First-principles data

formula; symmetry; system; method; remark; result
IrO2; P42/mnm; neutral Ir vacancy, 24-atom cell, O-rich; PBE; doubtful; E_f 0.40 eV
orthorhombic C1 Ge1 O8 Si1 Sn1; Imm2; -; PBEsol; -; mean atomic volume 11.7 A^3/atom
MgZn3Si4N8; P1; -; GLLB-SC; -; harmonic average of the effective mass of holes over crystal directions 1.296 m_e
(11-20) rhombohedral ordered Mg0.25Zn0.75O surface; R3m; 6.5 Å film; PBEsol; -; electron affinity 4.12 eV